r2SCAN meta-GGA run on Ba3LaAlSiO8 in Pc finished: cell volume per atom = 15.6 Å^3/atom